r2SCAN+rVV10 run on Na6PdSc2O7 (space group P-1) finished: heat of formation = -2.19 eV atom⁻¹
linear response in r2SCAN run on TiMo2C2 (space group No. 166) finished: electron-phonon coupling strength = 0.86
r2SCAN+U run on GdTiTaO6 (space group No. 33) (remark: the magnetic order is undecided) finished: maximum local moment m_max = 6.88 μB, magnetization = 0.00 T, energy gain of the FM state over the most stable alternative spin configuration = -1 meV per magnetic atom
r2SCAN+U+rVV10 run on Ba2SrNi3O9 (space group No. 167), (10-14) surface, spin-restricted finished: E_surf = 1.22 J/m2
r2SCAN+rVV10 run on KMgBO3 (space group No. 198) finished: net spin moment = 0.00 Bohr magnetons per atom
r²SCAN run on ZnSbAsO6 (space group No. 102) finished: net spin moment = 0.00 Bohr magnetons per atom
r²SCAN run on Hf2ZrN (space group Cmmm), (100) surface finished: E_surf = 1.89 J/m2
r2SCAN+U run on CuFeO2 (space group No. 33) finished: heat of formation = -1.14 eV atom⁻¹; vs lab value: CuFeO2 (R-3m): formation enthalpy = -127.3 kcal/mol (single crystal, 298 K)
r2SCAN+rVV10 run on HgGaAsBr2 (space group Fddd) finished: heat of formation = -0.58 eV atom⁻¹
r²SCAN run on ZnSiF6 (space group R-3) finished: shear modulus = 39 GPa, E-modulus = 88 GPa
r²SCAN run on W5Pd2Si10Bi2 (space group I4/mmm) finished: average volume per atom = 15.5 Å³/atom
phonons alone in r2SCAN, at 300 K run on SrCu9Al4 (space group No. 140) finished: electronic mean free path ℓ at T = 300 K calculated with r²SCAN = 7.1 nm
r²SCAN run on BaGa(BO3)F2 (space group No. 176) finished: shear modulus = 43 GPa, E-modulus = 109 GPa
revTPSS run on NbNi2Zn (space group No. 225) finished: density = 8.98 g/cm³, DOS at E_F = 0.99 per eV per atom
r²SCAN run on Zr2Nb2Zn (space group No. 123) finished: heat of formation = -0.11 eV atom⁻¹
PBEsol run on Au17Al12 (space group No. 217) finished: net spin moment = 0.00 Bohr magnetons per atom
r²SCAN run on MgBeSiC2 (space group P3m1) finished: density = 2.99 g/cm³, cohesive energy of the solid = 5.23 eV atom⁻¹
r²SCAN run on Be2NiO3 (space group No. 36) finished: average volume per atom = 8.1 Å³/atom
r2SCAN+rVV10 run on RbAu (space group No. 225), (100) surface finished: ionization energy = 4.98 eV
r2SCAN+rVV10 run on MoS2 (space group No. 187) finished: net spin moment = 0.00 Bohr magnetons per atom
r²SCAN run on ReRuB4 (space group No. 51) finished: net spin moment = 0.00 Bohr magnetons per atom
Boltzmann equation in PET-MAD, on a structure that the potential relaxed and DFT didn't run on Mg3TeO6 (space group No. 148), temperature: 300 finished: κ_C/(κ_P + κ_C) at 300 K (phonon BTE, ML potential) = 7.62 %, four-phonon scattering fraction for heat-carrying phonons at 300 K (BTE, MLIP) = 5.9 %, phonon mean free path at 50% cumulative lattice thermal conductivity at 300 K (BTE, machine-learning potential) = 36.9 nm, BTE-calculated a-axis lattice thermal conductivity κ_L at T = 300 K using a machine learning potential (MLP) = 8.23 W/m·K, lattice thermal conductivity along the b axis at 300 K from the Boltzmann transport equation with a machine-learning potential = 8.23 W/m·K, lattice thermal conductivity along the c axis at 300 K (BTE, MLIP) = 7.49 W/m·K
r2SCAN+rVV10 run on NdAsSe (space group Pnma) (remark: without LO-TO splitting) finished: highest optical phonon frequency at Γ = 253 cm-1
HSE06 run on CuSiO3 (space group No. 62), temperature: 300 finished: proportion of heat-carrying phonon scattering due to 4-phonon interactions at 300 K (Peierls-Boltzmann equation, HSE06 hybrid functional) = 8.0 %, mean free path above which phonons carry half of the heat at 300 K (Boltzmann transport, HSE06) = 28.9 nm